MgGa2Se3Te [P1, no. 1] (+0.75% uniaxial deformation along [010]) was studied in vdW-DF2, where its strain energy equals 0.169 meV/atom and its uniaxial stress (+ tensile, − compressive) equals 0.238 GPa.
orthorhombic LaScO3 [Pnma] (+0.8% biaxial strain in the (001) plane) was studied in r2SCAN+SOC, where its strain energy equals 1.423 meV/atom and its avg. in-plane stress (+ = tension) equals 2.117 GPa.
Within PET-MAD-S 1.6 (machine-learned potential), GaAl2PAs2 [I-4m2, no. 119] (+1% uniaxial deformation along [001]) is found to have a strain energy of 0.515 meV/atom and a uniaxial stress (+ tensile, − compressive) of 0.755 GPa.
tetragonal scheelite BiVO4 [I41/a] (-1% biaxial strain in the (001) plane) was studied in MACE-MPA-0 (machine-learned potential), where its strain energy equals 1.741 meV/atom and its avg. in-plane stress (+ = tension) equals -2.154 GPa.
Within DFT-PBEsol, fluorite CaF2 ((110) in-plane biaxial strain of +1%) is found to have a strain energy of 1.191 meV/atom and an avg. in-plane stress (+ = tension) of 1.417 GPa.
GaAl2N3 [I-4m2, no. 119] (under uniaxial strain of -4.5% in the [001] direction, other dimensions fixed) was studied in DFT-r2SCAN, where its strain energy equals 20.93 meV/atom and its uniaxial stress (+ tensile, − compressive) equals -13.54 GPa.
Al2B3N5 [Imm2, no. 44] ((001) in-plane biaxial strain of +2%) was studied in TM, where its strain energy equals 9.110 meV/atom and its avg. in-plane stress (+ = tension) equals 9.707 GPa.
Within rigid-ion Morse (force field), SnSiO4 [Cmmm] (+1% biaxial strain in the (010) plane) is found to have a strain energy of 4.223 meV/atom and an avg. in-plane stress (+ = tension) of 6.569 GPa.
Within optB88-vdW, Cs2PdH4 [P42/mnm, no. 136] (+1.2% uniaxial deformation along [001]) is found to have a strain energy of 0.142 meV/atom and a uniaxial stress (+ tensile, − compressive) of 0.159 GPa.
Within DFT-PBEsol, Sc2InAlN4 [Pm, no. 6] ((010) in-plane biaxial strain of +1.5%) is found to have a strain energy of 3.658 meV/atom and an avg. in-plane stress (+ = tension) of 3.149 GPa.
Within PET-MAD-S 1.6 (machine-learned potential), ZrRu2Si [Fm-3m, no. 225] (under uniaxial strain of -3% in the [001] direction, other dimensions fixed) is found to have a strain energy of 20.45 meV/atom and a uniaxial stress (+ tensile, − compressive) of -15.52 GPa.
Within rigid-ion Morse (force field), pyrochlore Sc2Si2O7 [Fd-3m] (-1% biaxial strain in the (111) plane) is found to have a strain energy of 0.499 meV/atom and an avg. in-plane stress (+ = tension) of -0.738 GPa.
NiPtAg2O4 [P2/m, no. 10] (-3% uniaxial deformation along [010]) was studied in PET-OMat-S (machine-learned potential), where its strain energy equals 6.394 meV/atom and its uniaxial stress (+ tensile, − compressive) equals -5.266 GPa.
Within DFT-r2SCAN, YSc2AlN4 [R-3m, no. 166] ((10-10) in-plane biaxial strain of +1.6%) is found to have a strain energy of 7.424 meV/atom and an avg. in-plane stress (+ = tension) of 6.328 GPa.
Ga4AlP3As2 [R3m, no. 160] ((10-10) in-plane biaxial strain of -1.5%) was studied in MACE-MPA-0+D3(BJ) (machine-learned potential), where its strain energy equals 4.624 meV/atom and its avg. in-plane stress (+ = tension) equals -2.344 GPa.
Ca2NI [P63/mmc] (+3% biaxial strain in the (10-10) plane, other dimensions held) was studied in mBEEF, where its strain energy equals 13.90 meV/atom and its avg. in-plane stress (+ = tension) equals 3.020 GPa.
Within vdW-DF2, Be2Hg2STe3 [Pmm2, no. 25] ((001) in-plane biaxial strain of -2%) is found to have a strain energy of 4.312 meV/atom and an avg. in-plane stress (+ = tension) of -1.207 GPa.
SrGeNb2O8 [C2/m, no. 12] ((001) in-plane biaxial strain of -3%) was studied in DFT-PBEsol, where its strain energy equals 9.389 meV/atom and its avg. in-plane stress (+ = tension) equals -3.314 GPa.
HgTe [F-43m, no. 216] (-1% uniaxial deformation along [110]) was studied in PBEsol+D3(BJ), where its strain energy equals 0.364 meV/atom and its uniaxial stress (+ tensile, − compressive) equals -0.363 GPa.
Within PET-MAD-S 1.6 (machine-learned potential), Rb2PdHg2Cl8 [C2/m, no. 12] (+0.75% shear deformation between [010] and [001]) is found to have a strain energy of 0.026 meV/atom and a shearing stress (τ) of 0.032 GPa.
MgO [P3m1, no. 156] (+3.6% shear deformation between [1-100] and [11-20]) was studied in DFT-PBEsol, where its strain energy equals 2.089 meV/atom and its shearing stress (τ) equals 1.558 GPa.
Within r2SCAN+D3(BJ), SrPtTeO6 [P312, no. 149] ((0001) in-plane biaxial strain of -3%) is found to have a strain energy of 22.66 meV/atom and an avg. in-plane stress (+ = tension) of -8.690 GPa.
rock-salt NaF [Fm-3m, no. 225] ((111) in-plane biaxial strain of +3%) was studied in DFT (LDA), where its strain energy equals 6.072 meV/atom and its avg. in-plane stress (+ = tension) equals 2.878 GPa.
Within Tersoff (force field), GeSi5 [I-4m2, no. 119] (under uniaxial strain of -3% in the [110] direction, other dimensions fixed) is found to have a strain energy of 8.412 meV/atom and a uniaxial stress (+ tensile, − compressive) of -4.444 GPa.